Calculations on (2×1) Ge(100) with Cl on every dimer atom, one each, after 6.3 nm⁻² of the Cl is displaced by F (cell area 1.28 nm²) with r2SCAN+rVV10 yield a mean Bader charge of added F bonded to 1 Ge of -0.69 e and a mean F-Ge bond length for added F bonded to 1 Ge of 1.733 Å.